First-principles data

Y3RuAl3Sn2 in P-62m by PBEsol -> volume 21.3 Å³ per atom
W2RuNi in Pmm2 by PBEsol (remark: without LO-TO splitting) -> highest zone-center phonon 238 cm⁻¹
Sc3InN4 in I4/mmm, under an applied pressure of 4.5 GPa by PBEsol (remark: without LO-TO splitting) -> highest zone-center phonon 538 cm⁻¹
lead titanate in P21/m, (100)-plane biaxial strain: +3% by r2SCAN -> longest distance from O to its first shell of neighbours 2.024 Å, strain normal to the (100) plane -2.458 %
zinc-blende strontium oxide by HISS -> calculated smallest direct gap 5.507 eV; vs expt.: SrO (NaCl structure, Fm-3m): smallest direct gap = 5.79 eV (2 K, at X)
Sn4O2F2IBr in Cmm2 by SevenNet-l3i5+D3(BJ) (machine-learned potential) -> volume 21.0 Å³ per atom
SrSc2S4 in I422 by EV93 -> hole mass (harmonic mean over directions) 1.344 m_e
In2Al2GaP4As in Imm2 by PET-OMat-S+D3(BJ) (machine-learned potential) -> volume 22.6 Å³ per atom